Computed values

[r2SCAN+rVV10] CuYBaTe3 (Cmcm): binding energy of a hydrogen-like donor = 38.9 meV, orbital radius of a hydrogen-like donor = 12.0 Å, static permittivity that screens a point charge = 15.4
[r2SCAN+rVV10] Be2ZnSe3 (Cc): binding energy of a hydrogen-like donor = 86.9 meV, orbital radius of a hydrogen-like donor = 10.0 Å, static permittivity that screens a point charge = 8.2
[r2SCAN+rVV10] CdAg2SiTe3Se (Cm): binding energy of a hydrogen-like donor = 11.4 meV, orbital radius of a hydrogen-like donor = 55.4 Å, static permittivity that screens a point charge = 11.4
[GGA-PBEsol] LiNbO3-type SnZnO3: binding energy of a hydrogen-like donor = 11.6 meV, orbital radius of a hydrogen-like donor = 38.3 Å, static permittivity that screens a point charge = 16.3
[r²SCAN] La2Sn2O7 (Fd-3m): binding energy of a hydrogen-like donor = 23.11 meV, orbital radius of a hydrogen-like donor = 18.5 Å, static permittivity that screens a point charge = 16.7
[r²SCAN] CdCu2SiSe3S (Cm): binding energy of a hydrogen-like donor = 17.0 meV, orbital radius of a hydrogen-like donor = 39.5 Å, static permittivity that screens a point charge = 10.7
[r²SCAN] AuK2P (Cmcm): binding energy of a hydrogen-like donor = 52.5 meV, orbital radius of a hydrogen-like donor = 12.4 Å, static permittivity that screens a point charge = 11.4
[r²SCAN] ordered Mg0.4Zn0.6Se0.2S0.8 (I-4m2): binding energy of a hydrogen-like donor = 55.4 meV, orbital radius of a hydrogen-like donor = 16.7 Å, static permittivity that screens a point charge = 7.8
[r²SCAN] ordered BeSnAs0.5P1.5 (C2): binding energy of a hydrogen-like donor = 37.2 meV, orbital radius of a hydrogen-like donor = 15.4 Å, static permittivity that screens a point charge = 12.1
[r2SCAN+rVV10] full-Heusler TlNa2Sb: binding energy of a hydrogen-like donor = 0.1 meV, orbital radius of a hydrogen-like donor = 563.1 Å, static permittivity that screens a point charge = 156.3
[r2SCAN+rVV10] ordered Mg0.5Hg0.25Cd0.25S (I-4): binding energy of a hydrogen-like donor = 44.3 meV, orbital radius of a hydrogen-like donor = 18.0 Å, static permittivity that screens a point charge = 9.1
[r²SCAN] Al2Ge2O7 (C2/c): binding energy of a hydrogen-like donor = 139.4 meV, orbital radius of a hydrogen-like donor = 7.2 Å, static permittivity that screens a point charge = 7.3